With r2SCAN+rVV10, we obtain for SrCl2·6H2O [P321, No. 150] a bulk over shear modulus of 2.37, a longitudinal sound speed of 4.40 km/s, a transverse sound speed of 2.29 km/s, a mean sound speed of 2.56 km/s, a Debye temperature of 351 K and a minimum lattice thermal conductivity of 1.1 W/(m K).

Calculations on cubic Li3Bi [Fm-3m] with r²SCAN yield a bulk over shear modulus of 1.25, a longitudinal sound speed of 3.48 km/s, a transverse sound speed of 2.16 km/s, a mean sound speed of 2.38 km/s, a Debye temperature of 267 K and a minimum lattice thermal conductivity of 0.61 W/(m K).

Calculations on Al3 Ga4 La2 [Cmce, No. 64] with r²SCAN (remark: metallic, and in good metals electrons carry most of the heat) yield a bulk over shear modulus of 1.47, a longitudinal sound speed of 4.97 km/s, a transverse sound speed of 2.97 km/s, a mean sound speed of 3.28 km/s, a Debye temperature of 356 K and a minimum lattice thermal conductivity of 0.80 W/(m K).

Calculations on ScFeNiP2 [I-4m2] with r²SCAN (remark: metallic, and in good metals electrons carry most of the heat) yield a bulk over shear modulus of 1.71, a longitudinal sound speed of 7.09 km/s, a transverse sound speed of 4.06 km/s, a mean sound speed of 4.51 km/s, a Debye temperature of 572 K and a minimum lattice thermal conductivity of 1.5 W/(m K).

Calculations on Au1 O4 Te1 [C2/m, No. 12] with r²SCAN yield a bulk over shear modulus of 1.67, a longitudinal sound speed of 4.86 km/s, a transverse sound speed of 2.81 km/s, a mean sound speed of 3.12 km/s, a Debye temperature of 396 K and a minimum lattice thermal conductivity of 1.1 W/(m K).

Calculations on Ga4 Ni3 Rh1 [R3, No. 146] with r²SCAN (remark: metallic, and in good metals electrons carry most of the heat) yield a bulk over shear modulus of 3.08, a longitudinal sound speed of 5.17 km/s, a transverse sound speed of 2.46 km/s, a mean sound speed of 2.77 km/s, a Debye temperature of 353 K and a minimum lattice thermal conductivity of 1.0 W/(m K).

With r²SCAN, we obtain for Ni2RhZn3 [Cmmm] (remark: metallic, and in good metals electrons carry most of the heat) a bulk over shear modulus of 2.43, a longitudinal sound speed of 5.40 km/s, a transverse sound speed of 2.78 km/s, a mean sound speed of 3.11 km/s, a Debye temperature of 403 K and a minimum lattice thermal conductivity of 1.2 W/(m K).

Calculations on Pb2TiO(SeO3)2ClF [P21] with r²SCAN yield a bulk over shear modulus of 1.66, a longitudinal sound speed of 3.62 km/s, a transverse sound speed of 2.09 km/s, a mean sound speed of 2.32 km/s, a Debye temperature of 274 K and a minimum lattice thermal conductivity of 0.68 W/(m K).

Calculations on Ga3 Ge1 Pd1 Rh1 Sc3 [P-6, No. 174] with r²SCAN (remark: metallic, and in good metals electrons carry most of the heat) yield a bulk over shear modulus of 2.36, a longitudinal sound speed of 5.21 km/s, a transverse sound speed of 2.71 km/s, a mean sound speed of 3.03 km/s, a Debye temperature of 349 K and a minimum lattice thermal conductivity of 0.88 W/(m K).

Calculations on Cu1 Rh2 Y3 [P-3m1, No. 164] with r²SCAN (remark: metallic, and in good metals electrons carry most of the heat) yield a bulk over shear modulus of 2.54, a longitudinal sound speed of 4.58 km/s, a transverse sound speed of 2.33 km/s, a mean sound speed of 2.61 km/s, a Debye temperature of 285 K and a minimum lattice thermal conductivity of 0.69 W/(m K).

With r²SCAN, we obtain for Cr2 Mn1 V1 [F-43m, No. 216] (remark: metallic, and in good metals electrons carry most of the heat) a bulk over shear modulus of 0.96, a longitudinal sound speed of 6.03 km/s, a transverse sound speed of 3.99 km/s, a mean sound speed of 4.36 km/s, a Debye temperature of 550 K and a minimum lattice thermal conductivity of 1.4 W/(m K).

Calculations on Pt2 Rh1 Ti1 [P4/mmm, No. 123] with r²SCAN (remark: metallic, and in good metals electrons carry most of the heat) yield a bulk over shear modulus of 1.94, a longitudinal sound speed of 5.35 km/s, a transverse sound speed of 2.96 km/s, a mean sound speed of 3.30 km/s, a Debye temperature of 402 K and a minimum lattice thermal conductivity of 1.0 W/(m K).

With r²SCAN, we obtain for Al1 Pt6 Zn1 [P4/mmm, No. 123] (remark: metallic, and in good metals electrons carry most of the heat) a bulk over shear modulus of 2.74, a longitudinal sound speed of 4.49 km/s, a transverse sound speed of 2.23 km/s, a mean sound speed of 2.50 km/s, a Debye temperature of 304 K and a minimum lattice thermal conductivity of 0.83 W/(m K).

With r²SCAN, we obtain for hexagonal Li3P [P63/mmc, No. 194] a bulk over shear modulus of 1.14, a longitudinal sound speed of 7.80 km/s, a transverse sound speed of 4.96 km/s, a mean sound speed of 5.46 km/s, a Debye temperature of 664 K and a minimum lattice thermal conductivity of 1.6 W/(m K).

With r2SCAN+rVV10, we obtain for Cs1 Nd1 S2 [P63/mmc, No. 194] a bulk over shear modulus of 1.74, a longitudinal sound speed of 4.10 km/s, a transverse sound speed of 2.34 km/s, a mean sound speed of 2.60 km/s, a Debye temperature of 247 K and a minimum lattice thermal conductivity of 0.50 W/(m K).

With r²SCAN, we obtain for Ba2 O8 Sr1 V2 [R-3m, No. 166] a bulk over shear modulus of 2.41, a longitudinal sound speed of 5.08 km/s, a transverse sound speed of 2.63 km/s, a mean sound speed of 2.94 km/s, a Debye temperature of 352 K and a minimum lattice thermal conductivity of 0.93 W/(m K).

With r²SCAN, we obtain for Nb1 O8 Sr6 [Fm-3m, No. 225] a bulk over shear modulus of 1.65, a longitudinal sound speed of 5.95 km/s, a transverse sound speed of 3.44 km/s, a mean sound speed of 3.82 km/s, a Debye temperature of 441 K and a minimum lattice thermal conductivity of 1.1 W/(m K).

Calculations on B2 Dy3 Ni13 [P6/mmm, No. 191] with r²SCAN (remark: metallic, and in good metals electrons carry most of the heat) yield a bulk over shear modulus of 2.06, a longitudinal sound speed of 5.49 km/s, a transverse sound speed of 2.98 km/s, a mean sound speed of 3.33 km/s, a Debye temperature of 427 K and a minimum lattice thermal conductivity of 1.2 W/(m K).

Calculations on Co3 Ni1 [P63/mmc, No. 194] with r²SCAN (remark: metallic, and in good metals electrons carry most of the heat) yield a bulk over shear modulus of 1.99, a longitudinal sound speed of 6.43 km/s, a transverse sound speed of 3.52 km/s, a mean sound speed of 3.93 km/s, a Debye temperature of 532 K and a minimum lattice thermal conductivity of 1.6 W/(m K).

With r²SCAN, we obtain for Fe1 Mn2 Pt1 [I-4m2, No. 119] (remark: metallic, and in good metals electrons carry most of the heat) a bulk over shear modulus of 1.76, a longitudinal sound speed of 4.75 km/s, a transverse sound speed of 2.70 km/s, a mean sound speed of 3.00 km/s, a Debye temperature of 373 K and a minimum lattice thermal conductivity of 0.98 W/(m K).

Calculations on Ag3 La3 Sb4 [I-43d, No. 220] with r2SCAN+rVV10 yield a bulk over shear modulus of 1.82, a longitudinal sound speed of 4.00 km/s, a transverse sound speed of 2.25 km/s, a mean sound speed of 2.51 km/s, a Debye temperature of 251 K and a minimum lattice thermal conductivity of 0.54 W/(m K).

With r²SCAN, we obtain for O7 Rb2 U2 [P21/c, No. 14] a bulk over shear modulus of 1.86, a longitudinal sound speed of 4.15 km/s, a transverse sound speed of 2.32 km/s, a mean sound speed of 2.59 km/s, a Debye temperature of 295 K and a minimum lattice thermal conductivity of 0.72 W/(m K).

With r2SCAN+U, we obtain for KUSi2O7 [P4/mbm] a bulk over shear modulus of 2.30, a longitudinal sound speed of 6.46 km/s, a transverse sound speed of 3.39 km/s, a mean sound speed of 3.79 km/s, a Debye temperature of 449 K and a minimum lattice thermal conductivity of 1.2 W/(m K).

With r²SCAN, we obtain for In2 O5 Sn1 [Cmcm, No. 63] a bulk over shear modulus of 2.95, a longitudinal sound speed of 6.09 km/s, a transverse sound speed of 2.94 km/s, a mean sound speed of 3.31 km/s, a Debye temperature of 407 K and a minimum lattice thermal conductivity of 1.1 W/(m K).